Simulation summary

- intermetallic Ni2Sn [P4/nmm, #129]: DFT (LDA) density of states within about 0.2 eV of the Fermi energy 0.517 states/eV per atom
- TaNb2S2Se4 [P3m1, #156]: DFT (r2SCAN) density of states within about 0.2 eV of the Fermi energy 0.609 states/eV per atom